DFT results

C6H4BCl3N2Te (C2/m), on the lattice of C6H4BCl3N2Se; rVV10; calculated E_g^dir 1.237 eV
HfZrGe2O8 (C2/m); HSE06 hybrid DFT; calculated E_g^dir 3.225 eV
YSc2S3 (P-3m1, No. 164); r2SCAN meta-GGA; a-axis length 3.762 angstrom; c-axis length 9.229 angstrom; mass density 4.037 g/cm^3; mean nearest-neighbor separation 2.640 angstrom; min. S–1NN distance 2.618 angstrom; longest center-to-vertex distance in the S coordination polyhedron 2.740 angstrom
CrCo2Ge (Fm-3m), -4.5% biaxial strain in the (110) plane; MVS; magnetic moment per atom 1.01 μ_B/atom
Hg3ZnS4 (Amm2, No. 38); GGA-PBEsol; bulk modulus 63 GPa
BaRhIrSn2 (I-4m2, No. 119), +1.2% equibiaxial strain in (100); mBEEF; electronic density of states near the Fermi level (within about 0.2 eV) 0.348 states/eV per atom
Pt4CoAl5 (P4/mmm, No. 123), +3% shear, axes [001] and [100]; GGA-PBEsol; mean nearest-neighbor separation 2.574 angstrom; min. Pt–1NN distance 2.606 angstrom; longest center-to-vertex distance in the Pt coordination polyhedron 3.080 angstrom
Sb3GaS4Te2 (Cm, No. 8); r2SCAN meta-GGA; calculated VBM–CBM gap 0.00 eV